| compound | space group | case | method | surface energy γ [J/m²] |
|---|---|---|---|---|
| scandium oxide (Sc$_{16}$O$_{15}$) | R-3m | (10-11) surface plane | DFT-r2SCAN | 1.31 |